r2SCAN meta-GGA predicts that Ca3Mg2NbO6 (C2, No. 5) has an energy of formation of -2.71 eV/atom.

HSE06 hybrid DFT predicts that a (110) thin film of Ir2CoGe4 (ca. 10 Å thick, in the ordered crystal's own setting, outermost Ge sites occupied by Si) has a work function of 4.86 eV.

HSE06 hybrid DFT predicts that the (010) surface of Cd5STe4 (Cm) (9.0 Å film) has a mean distance to the nearest neighbour of 2.677 Å, a distance between the film's outermost nuclei of 7.431 Å and a shortest distance between two atoms of 2.483 Å.

r2SCAN+SOC gives a Sn dopant on an In site in Sc3Rh2In3 (P-62m, No. 189) (1-in-9 replacement) a density of states within about 0.4 eV of the Fermi level of 0.574 states/eV per atom.

HSE03 predicts that the (100) facet of FeRh2Sn (I4/mmm, No. 139) (8.2 Å thick film) has a net moment of 1.11 μB/atom.

r2SCAN meta-GGA predicts that a neutral Te vacancy (next to 1 Ge, 1 Sb and 2 Sc) in ScGeSbTe4 (P1) (28-atom cell, from the pure elements) (remark: doubtful: it includes the strain energy of another functional's geometry) has a defect formation energy of 1.49 eV.

PET-OMAD-S (machine-learned potential) gives a Ge dopant on a Ga site (next to 1 As and 3 Sb) in In5Ga2As3Sb4 (Cm, No. 8) (1-in-6 replacement) a substitution energy of 0.68 eV.

GGA-PBEsol predicts that a Ga dopant on a Co site in Co2Cu5 (R-3m, No. 166) (12.5% Ga doping) has a density of states within about 0.4 eV of the Fermi level of 0.603 states/eV per atom, a spin polarisation near the Fermi level of -38.89 %, a net spin moment of the cell of 10.04 μB and a largest spin moment on one atom of 1.546 μB.